Calculated properties

formula & space group & system & method & electronic DOS in a window of about ±0.2 eV centered on the Fermi energy [states/eV per atom] \\
\hline
Al4P2S3 & P-6m2 & (11-20) surface, 11.3 Å film & vdW-DF-cx & 0.166 \\